Ti₄NbS₅ [P6̄m2]
functional: r2SCAN
formation energy: -1.54 eV per atom

CaGdTi₂O₆ [Pmn2₁]
functional: r2SCAN
elastic shear modulus: 96 GPa
Young's modulus (Y): 248 GPa

CsKSnI [I-42m]
functional: r2SCAN+rVV10
theoretical density: 3.25 g/cm3
cohesive energy per atom: 2.66 eV per atom

LiLaMnTe₃ [P6₃22]
functional: r2SCAN
magnetic moment: 0.00 μ_B/atom

MnRh₂S₄ [Fd3̄m]
functional: r2SCAN
formation energy: -0.77 eV per atom

BaCo₂Se₂ [I4/mmm]
functional: r2SCAN
theoretical density: 6.66 g/cm3
cohesive energy per atom: 4.11 eV per atom

V₂CoB₅ [Cmcm]
functional: r2SCAN
cell volume per atom: 7.7 Å³/atom

Cs₃CuC₄ [R3̄m]
functional: r2SCAN
theoretical density: 3.49 g/cm3
decomposition energy (negative if stable): 252 meV atom⁻¹
cohesive energy per atom: 4.34 eV per atom

orthorhombic lutetium chromite
functional: PBEsol+DMFT at 600 K
share of the density of states projected onto magnetic ions at the poorer gap edge in dynamical mean-field theory (0 if there is no gap or a wide band sets it): 78 %
mean persistent Cr moment (DMFT): 2.9 μ_B

FeVMoO₇ [P1̄]
functional: PBE+U
computed energy band gap: 2.17 eV

MoTc₄N₃ [P6̄m2]
functional: r2SCAN
cell volume per atom: 10.9 Å³/atom

MgCoH₃ [Pnma], transition: Néel
functional: r2SCAN linear response
linear-response Curie–Weiss temperature ΘCW: -1364 K
width of the magnon spectrum calculated by linear response: 554 meV
spin-wave speed c from linear-response exchange parameters: 156.1 km s⁻¹